formula, space group, system, theory, result
trigonal ordered CuIn0.5Al0.5O2, "P-3m1, No. 164", -, DFT (PBE), volume per atom 12.2 Å³/atom
(110)-oriented tetragonal SiSe2 surface, "I-42d, No. 122", film thickness 10.6 Å, r2SCAN meta-GGA, CBM depth below vacuum 4.22 eV